{"formula": "phosphorus solute at the Σ5 (210)[001] coincidence-site-lattice symmetric tilt boundary in bcc tungsten", "case": "most stable site, solute coverage of 1 atom per 0.90 nm²", "xc": "DFT (r2SCAN)", "nearest W neighbor distance of the P solute [Å]": 2.47, "atoms-in-molecules (AIM) charge of the P solute atom [e]": -1.30, "Voronoi volume of the P solute [Å3]": 12.9}